Computed values

compound & case & method & remark & result \\
\hline
reaction CH3C(O)NCH2* + O* → CH3C(O)NCH* + OH* on the Ru(10-15) surface & - & harmonic transition-state theory on optB88-vdW//rev-vdW-DF2 & the same calculation in rev-vdW-DF2 missed its lab check on barriers & log10 of the forward rate constant in s⁻¹ at 200 °C, per site at unit coverages -2.5; log10 of the forward rate constant in s⁻¹ at 300 °C, per site at unit coverages 0.1; log10 of the forward rate constant in s⁻¹ at 400 °C, per site at unit coverages 1.9; log₁₀(k_−1/s⁻¹), reverse step, per site with θ = 1 for each reacting adsorbate, T = 300 °C 3.6 \\
BF3(ads) → BF2(ads) + F(ads) on the Ir(111) surface & - & harmonic transition-state theory on RPBE//rev-vdW-DF2 & the reactant is unbound in this method, so this means little & log10 of the forward rate constant in s⁻¹ at 200 °C -0.5; log10 of the forward rate constant in s⁻¹ at 300 °C 1.5; log10 of the forward rate constant in s⁻¹ at 400 °C 3.0 \\
surface reaction Ta(CH3)F4* + H* → TaF4* + CH4* on the Al-terminated Al3Ta(110) surface & - & harmonic transition-state theory on RPBE//rev-vdW-DF2 & a lower minimum lies just before the saddle & log10 of the forward rate constant in s⁻¹ at 200 °C, per site at unit coverages 9.2; log10 of the forward rate constant in s⁻¹ at 300 °C, per site at unit coverages 9.9; log10 of the forward rate constant in s⁻¹ at 400 °C, per site at unit coverages 10.3 \\
surface reaction (CH3)3CNH2_ads → CH3C(CH2)(CH3)NH2_ads + H_ads on Mo(110) with 3.6 × 10¹⁴ cm⁻² of preadsorbed PF3 & A = 1.12 nm² & harmonic transition-state theory on rev-vdW-DF2 & this method missed its lab check on clean surfaces' barriers; may be too fast, as any rise to the separated fragments isn't counted & log10 of the forward rate constant in s⁻¹ at 200 °C 7.8; log10 of the forward rate constant in s⁻¹ at 300 °C 8.6; log10 of the forward rate constant in s⁻¹ at 400 °C 9.2 \\
surface reaction CCHCO_ads → CHC_ads + CO_ads over Rh(111) & - & harmonic transition-state theory on r2SCAN+rVV10//rev-vdW-DF2 & the same calculation in rev-vdW-DF2 missed its lab check on barriers; the slab's lower magnetic state isn't used & log10 of the forward rate constant in s⁻¹ at 200 °C 7.1; log10 of the forward rate constant in s⁻¹ at 300 °C 8.4; log10 of the forward rate constant in s⁻¹ at 400 °C 9.3; log₁₀(k_−1/s⁻¹), reverse step, per site with θ = 1 for each reacting adsorbate, T = 300 °C 1.0 \\
the reaction CNH* → NH* + C* on Si-terminated TiSi(210) (axes b < c < a) & - & harmonic transition-state theory on rev-vdW-DF2 & this method missed its lab check on barriers & log10 of the forward rate constant in s⁻¹ at 200 °C 0.2; log10 of the forward rate constant in s⁻¹ at 300 °C 2.5; log10 of the forward rate constant in s⁻¹ at 400 °C 4.1 \\
elementary step H2O* → OH* + H* on the Si termination of tetragonal MoSi2(112) at 14.5 nm⁻² O precoverage & A = 1.24 nm² & harmonic transition-state theory on RPBE//rev-vdW-DF2 & the surface itself rearranges; the layer has a lower arrangement that the search missed; the barrier may be too high, as the path starts above the reactants' lowest state; the layer rearranges into a higher form than its reference, and a lower one may exist; may include a further rebuilding of the surface & log10 of the forward rate constant in s⁻¹ at 200 °C 0.0; log10 of the forward rate constant in s⁻¹ at 300 °C 2.3; log10 of the forward rate constant in s⁻¹ at 400 °C 4.0 \\
the reaction Si(CH3)(OC(CF3)(CHC(CF3)(O)))* → SiOC(CF3)(CHC(CF3)(O))* + CH3* on Cu(111) & - & harmonic transition-state theory on rev-vdW-DF2 & this method missed its lab check on barriers & log10 of the forward rate constant in s⁻¹ at 200 °C -4.6; log10 of the forward rate constant in s⁻¹ at 300 °C -1.5; log10 of the forward rate constant in s⁻¹ at 400 °C 0.6; log₁₀(k_−1/s⁻¹), reverse step, per site with θ = 1 for each reacting adsorbate, T = 300 °C 9.2 \\
the reaction CH3CNCH3* → CH3NCCH2* + H* on Al/Ni-terminated NiAl(110) & - & harmonic transition-state theory on RPBE//rev-vdW-DF2 & - & log10 of the forward rate constant in s⁻¹ at 200 °C 0.3; log10 of the forward rate constant in s⁻¹ at 300 °C 2.4; log10 of the forward rate constant in s⁻¹ at 400 °C 3.9; log₁₀(k_−1/s⁻¹), reverse step, per site with θ = 1 for each reacting adsorbate, T = 300 °C 5.1 \\
C2H5* → CH3CH* + H* on C49 TiSi2(021) (Si-terminated, a < c < b setting) & - & harmonic transition-state theory on optB88-vdW//rev-vdW-DF2 & the same calculation in rev-vdW-DF2 missed its lab check on barriers & log10 of the forward rate constant in s⁻¹ at 200 °C 4.0; log10 of the forward rate constant in s⁻¹ at 300 °C 5.5; log10 of the forward rate constant in s⁻¹ at 400 °C 6.6; log₁₀(k_−1/s⁻¹), reverse step, per site with θ = 1 for each reacting adsorbate, T = 300 °C 8.7 \\
surface decomposition of SiHCl3* to SiCl3* + H* on the Si termination of NiSi2(111) & - & harmonic transition-state theory on rev-vdW-DF2 & this method missed its lab check on barriers & log10 of the forward rate constant in s⁻¹ at 200 °C 7.4; log10 of the forward rate constant in s⁻¹ at 300 °C 8.2; log10 of the forward rate constant in s⁻¹ at 400 °C 8.8; log₁₀(k_−1/s⁻¹), reverse step, per site with θ = 1 for each reacting adsorbate, T = 300 °C 1.7; log10 of the reactive sticking probability at 300 °C -4.6 \\
COOH(ads) → CO2(ads) + H(ads) on the Co(0001) surface & - & harmonic transition-state theory on r2SCAN+rVV10//rev-vdW-DF2 & the same calculation in rev-vdW-DF2 missed its lab check on barriers & log10 of the forward rate constant in s⁻¹ at 200 °C 3.1; log10 of the forward rate constant in s⁻¹ at 300 °C 5.0; log10 of the forward rate constant in s⁻¹ at 400 °C 6.3; log₁₀(k_−1/s⁻¹), reverse step, per site with θ = 1 for each reacting adsorbate, T = 300 °C 1.0 \\